crystal & space group & case & functional & remark & result \\
\hline
4H-SiC & P63mc & B on C's site next to Mg on Si's site, 4H polytype, charge -2, spin 1/2, on the quasi-cubic site of C and the quasi-cubic site of Si, about C3v symmetry, nucleus: C with 3 Si at 1.81 to 1.82 Å and 1 Mg at 2.07 Å, 3.43 Å from the atom with the most spin, mean of 3 alike & DD-PBE0 on HSE06 geometries & - & isotropic ¹³C hyperfine coupling a 11.2 MHz; axial ¹³C hyperfine coupling b (A∥ = a + 2b) 2.62 MHz; net spin on the atom (in its Voronoi cell) 0.025 electrons \\
diamond (carbon) & - & Si–vacancy pair (Si$_\text{C}$–Va$_\text{C}$), charge +1, spin 1/2, about C2h symmetry, nucleus: C with 4 C at 1.53 to 1.54 Å, 4.44 Å from the atom with the most spin, mean of 4 alike & r²SCAN on HSE06 geometries & in a test radical the isotropic part was over 25% off the all-electron value & isotropic ¹³C hyperfine coupling a 3.23 MHz; axial ¹³C hyperfine coupling b (A∥ = a + 2b) 0.92 MHz \\